Calculated properties

We ran hybrid DFT (HSE06) on Ce2HfN2S2 (I4/mmm) (remark: doubtful) and found that its calculated band gap E_g is 1.06 eV. We ran DFT (PBEsol) on Fe2PdB2 (P4/mbm) and found that its Hill-averaged shear modulus G_H is 93.10 GPa, its Young's modulus (Voigt–Reuss–Hill average) is 247.7 GPa, its c11 is 365.7 GPa, its c12 is 206.3 GPa, its c13 is 191.2 GPa and its c33 is 297.7 GPa. We ran DFT (PBEsol) on HgPbS3SeSn2 (Cm) and found that its mass per unit volume is 7.019 g/cc, its mean nearest-neighbour distance is 2.766 Å, its cell length a is 13.57 Å, its unit-cell parameter b is 4.057 Å, its c is 7.101 Å and its angle between the a and c axes of the conventional cell is 96.85 degrees. When Co4NbPt (F-43m) is calculated with DFT (PBEsol), the c44 is 102.7 GPa, the largest local spin magnetic moment μ_spin is 1.229 μB, the Poisson's ratio ν_H in the Hill approximation is 0.305, the longitudinal sound velocity v_l (polycrystalline) is 5.516 km/s, the aggregate shear-wave velocity V_S is 2.921 km/s and the Debye temperature derived from elastic moduli is 423.9 K.